Simulation summary

At the HSE06 level, a H–Mg defect pair (H_i–Mg_B) in c-boron nitride (charge +1, spin 1/2, about Cs symmetry, nucleus: N with 4 B at 1.55 to 1.57 Å, 2.36 Å from the atom with the most spin) (remark: probably depends on the cell's size) shows a principal component of A(¹⁴N) with the smallest absolute value of 0.04 MHz, a ¹⁴N A-tensor eigenvalue of intermediate magnitude of -0.05 MHz, a principal ¹⁴N hyperfine coupling constant of largest magnitude of 11.6 MHz and a core-polarization contribution to the ¹⁴N isotropic hyperfine coupling constant of -3.81 MHz.

At the HSE06 level, a N–Sc defect pair (N_i–Sc_Ga) in hexagonal gallium mononitride (charge 0, spin 1/2, about C1 symmetry, nucleus: N with 1 N at 1.34 Å, 1 Ga at 1.84 Å and 1 Sc at 2.01 Å, part of the defect and with the most spin) shows a principal component of A(¹⁴N) with the smallest absolute value of -6.11 MHz, a ¹⁴N A-tensor eigenvalue of intermediate magnitude of -7.99 MHz, a principal ¹⁴N hyperfine coupling constant of largest magnitude of 87.2 MHz and a core-polarization contribution to the ¹⁴N isotropic hyperfine coupling constant of -31.5 MHz.

According to HSE06, a S–Li defect pair (S_N–Li_Al) in wurtzite aluminium nitride [P63mc, No. 186] (charge +2, spin 3/2, about C3v symmetry, nucleus: N with 3 Al at 1.90 to 1.94 Å and 1 Li at 2.05 Å, with the most spin, mean of 3 alike) (remark: the ground state is unsure) has a principal component of A(¹⁴N) with the smallest absolute value of -4.44 MHz, a ¹⁴N A-tensor eigenvalue of intermediate magnitude of -4.54 MHz, a principal ¹⁴N hyperfine coupling constant of largest magnitude of 31.1 MHz and a core-polarization contribution to the ¹⁴N isotropic hyperfine coupling constant of -11.8 MHz.

According to HSE06, a Rh interstitial defect in β-trisilicon tetranitride (charge -2, spin 1/2, about C3h symmetry, nucleus: N with 3 Si at 1.73 to 1.74 Å, 5.43 Å from the atom with the most spin, mean of 6 alike) (remark: this charge is never the stable one) has a principal component of A(¹⁴N) with the smallest absolute value of 1.49 MHz, a ¹⁴N A-tensor eigenvalue of intermediate magnitude of 1.51 MHz, a principal ¹⁴N hyperfine coupling constant of largest magnitude of 1.73 MHz and a core-polarization contribution to the ¹⁴N isotropic hyperfine coupling constant of -0.01 MHz.